formula  symmetry  method  result
SnP4O11  C2/m  r²SCAN+rVV10  volume 14.1 A^3/atom
Ca4MgS5  I4/m  r2SCAN  r2SCAN-calculated ε$_{inf}$ 4.69